Computed values

| crystal | space group | system | method | remark | surface energy [J/m2] |
|---|---|---|---|---|---|
| (114) tetragonal Ba$_{3}$La$_{2}$Te$_{10}$ surface | I4/mmm, tetragonal | - | r2SCAN+rVV10 | - | 0.48 |
| (116) tetragonal Co$_{4}$Si$_{3}$O$_{12}$ surface | I$\bar{4}$2d, tetragonal | without spin polarization | r2SCAN meta-GGA | may be polar | 1.75 |